First-principles data

Crystal, Case, Theory, Remark, Mean Bader charge before the modification (surface Ga bonded to 1 Br of the added atoms) [e], Mean Bader charge after the modification (surface Ga bonded to 1 Br of the added atoms) [e], Mean length of the intact back bonds to N before the modification (surface Ga bonded to 1 Br of the added atoms) [Å], Mean length of the intact back bonds to N after the modification (surface Ga bonded to 1 Br of the added atoms) [Å]
"initially bare GaN(10-10), after replacing 4.1 N per nm² by 3 Br each", 0.99 nm² cell, r2SCAN+rVV10, "a rebuilt layer, which a real surface needn't reach", 1.62, 1.60, 1.918, 1.910